Calculated properties

## MgH4S2I2 (Cmm2, No. 35)
r2SCAN+rVV10 results
hole mass (along a): 0.48 m_e
hole mass (along b): 1.6 m_e
hole mass (along c): 3.2 m_e